{"formula": "one CH4 molecule on free-standing graphene with a six-atom hole (one ring)", "xc": "r²SCAN+rVV10", "remark": "r2SCAN+rVV10 missed its lab check on the few such cases measured; one such state, which may not be the lowest", "ΔE for dissociative chemisorption from the free gas [eV]": -8.18}
{"formula": "one H2O molecule on a suspended h-BN monolayer with an H-passivated 13-atom hole (three rings sharing one B), one H on each of its 9 rim atoms", "xc": "rev-vdW-DF2 on r²SCAN+rVV10 geometries", "remark": "r2SCAN+rVV10 missed its lab check on the few such cases measured; partly strain, at r2SCAN+rVV10's lattice constant; only a gas that has settled in a well meets a barrier", "permeation TS energy (gas-phase reference) [eV]": -0.265}
{"formula": "Ne/1H-MoTe2 (one Ne atom, pristine free-standing monolayer)", "xc": "r²SCAN+rVV10", "remark": "r2SCAN+rVV10 missed its lab check on the few such cases measured", "permeation TS energy (gas-phase reference) [eV]": 5.48, "energy of the physisorbed state relative to the separated adsorbate and surface [eV]": -0.049, "ΔE (in-pore well, vs. free gas) [eV]": 4.97, "permeation barrier from the physisorbed state [eV]": 5.53, "barrier Eb from the well in the pore to the highest-energy point of the transit [eV]": 0.51}